We ran DFT-PBEsol on NiSi (MnP prototype), (111) twin boundary, C interstitial (areal solute density 1/1.14 nm⁻²) (remark: not checked against measurements) and found that its minimum segregation energy over all sites, referenced to an interstitial site in bulk NiSi (negative = attractive) is -1.77 eV.